DFT results

hexagonal TiTaAl in P63/mmc, (10-10) facet, 3.9-Å-thick slab by HSE (remark: doubtful: it includes the strain energy of another functional's geometry) -> surface energy 2.6 J/m2
tetragonal MgVO2 in I41/amd by LAK -> largest spin moment on one atom 2.533 μB